Calculated properties

the study of a defect (r2SCAN, against HSE06's band edges) predicts that an interstitial H atom (H(i)) in zinc-blende BeSe has a defect formation enthalpy at mid-gap EF under the growth conditions most favourable to the defect of 2.72 eV.

DFT-r2SCAN gives HfPt3 (No. 194) an E_form of -1.1 eV per atom.